{"formula": "Al(iPr-amd)(C2H5) adsorbed on Al/Ni-terminated NiAl(110)", "case": "iPr-amd: N,N'-diisopropylacetamidinate", "xc": "RPBE//rev-vdW-DF2", "remark": "the same calculation in rev-vdW-DF2 missed its lab check", "ΔE_form (ref. Al(s), CH4(g), NH3(g), H2(g)) [eV]": 9.18}
{"formula": "bare TiN(100)", "case": "surface Ti atom (bonded to 5 N, and to N of the adsorbate; 0.2 Å above the adsorbate-free surface's top heavy atom) beside the adsorbed product of the step Hf(NMe2)4 → Hf(NMe2)3* + NMe2*, coverage 0.86 per nm²", "xc": "RPBE ΔSCF on r2SCAN+rVV10 geometries", "remark": "its lab check passed, but had no case like this; the program warned about the relaxation's electronic state; the product may have lower forms", "Ti 2p3/2 binding energy shift relative to the substrate peak [eV]": 0.43}
{"formula": "the reaction SiH2* → SiH* + H* on Mo(321)", "xc": "optB88-vdW//rev-vdW-DF2", "remark": "not checked against measurements", "reaction energy with each species adsorbed separately [eV]": -0.51}
{"formula": "Si0.5Ge0.5(100)-p(2×2) (clean, buckled dimers)", "case": "one impact of a neutral 25 eV Ar atom, incident along the normal, aimed at a point 0.1 Å from the highest Si atom, on a line that passes 0.10 Å from Si 0.9 Å below the top and 1.97 Å from Ge 3.1 Å below the top, slab at 0 K, depths below the host's highest atom, negative above it", "xc": "r2SCAN molecular dynamics", "remark": "one trajectory, not a mean", "ΔPE at 46.7 fs [eV]": 12.02, "ΔPE at 70 fs [eV]": 8.60, "ΔPE at 113.6 fs [eV]": 13.81, "ΔPE at 155.6 fs [eV]": 16.70, "ΔPE at 197.6 fs [eV]": 15.19, "ΔPE at 233.6 fs [eV]": 13.65}
{"formula": "an isolated pair of neutral As and Ag atoms", "case": "lowest electronic state found", "xc": "scalar-relativistic r2SCAN", "ΔE from the lowest to the next-lowest electronic configuration found at R = 1.4 Å [eV]": 0.97}
{"formula": "gas-phase dissociative electron attachment e⁻ + ZrF4(PMe3) → ZrF3(PMe3)⁻ + F", "xc": "PBE0-D3(BJ)//ωB97X-D3(BJ)", "remark": "not checked against measurements; a ground state's spin is unsure", "Eth (thermochemical, 0 K) [eV]": 6.32}
{"formula": "non-crystalline In-Ga oxide of metal composition In:Ga = 2:1", "case": "O atom (bonded to 4 In; 2.72 Å from the defect) at an O vacancy holding two H (charge +2; as one H on metal and a hydroxyl; the missing O was bonded to 4 In; nearest metals In at 2.1 Å, In at 2.2 Å, In at 2.3 Å, In at 2.6 Å and In at 3.6 Å)", "xc": "r2SCAN meta-GGA", "remark": "such values missed their lab check; a learned potential made the glass", "¹⁷O NMR quadrupolar coupling parameter C_Q [MHz]": -3.15, "asymmetry parameter of the nuclear quadrupole interaction": 0.75}
{"formula": "[Zn(HS)(H2O)4]⁺ cation in water", "case": "distorted trigonal bipyramidal, singlet; ligand, in any protonation state: sulfide", "xc": "ωB97M-V/SMD//B3LYP-D4 with no outer waters", "highest occupied MO energy [eV]": -8.837, "E_LUMO (possibly a diffuse state) [eV]": 0.459, "ΔE_solv (continuum model) [kJ mol⁻¹]": -382.2, "electric dipole moment μ (centre-of-mass origin) [D]": 14.30}
{"formula": "Si–O bond cleavage in Si(OSiH3)(OH)2-OSiH3 (a cluster model of SiO2) by HF together with H3O⁺ in aqueous solution", "case": "microsolvated by 3 additional H2O, c(preassociated etchant) = 1 mol/L, associative path", "xc": "r2SCAN-D4/SMD//B3LYP-D4", "remark": "this method missed its lab check", "free energy of activation ΔG_act (25 °C, max. rise from reactants or any prior minimum) [kJ mol⁻¹]": 63.9, "base-10 logarithm of the per-bond Eyring rate in s⁻¹ at 25 °C and a pre-associated etchant concentration of 1 mol L⁻¹": 1.6}
{"formula": "V_O-2H complex in a-InZnO with In:Zn = 1:3", "xc": "HISS", "remark": "a learned potential made the glass; not checked against measurements", "SD of the (+2/0) CTL over sites [eV]": 0.18, "site-to-site variation (standard deviation) of the +2/0 level, after any energetically favourable hop at each charge [eV]": 0.10}
{"formula": "hydroxylated monoclinic ZrO2(-111) facet bearing 4.5 bridging OH groups per square nanometer", "case": "tetrakis(dimethylamido)zirconium adsorbed on a full inhibitor layer of (dimethylamino)trimethylsilane (bound by SiMe3(NMe2) + H* → SiC3H9* + C2H7N; 3.0 per nm²), cell footprint 1.33 nm²", "xc": "transition-state theory on r2SCAN+rVV10", "remark": "not checked against measurements; with estimated vibrations", "log10(k_des/s⁻¹) for molecular desorption at 150 °C": 11.8}
{"formula": "the reaction MoO(NH)Cl* → MoO(HCl)N* on Mo/N-terminated β-Mo2N(001)", "xc": "RPBE//rev-vdW-DF2", "ETS − EIS, with the adsorbed reactant as initial state [eV]": 2.47}